Simulation summary

formula, symmetry, functional, remark, formation energy referenced to the C2/m phases of CaBiBO₄ and CaBiAlO₄ [meV/atom]
monoclinic Ca₂Bi₂AlBO₈, "Cm, #8", DFT-PBEsol, doubtful: the cell and its end members may not have kept one structure, 20.23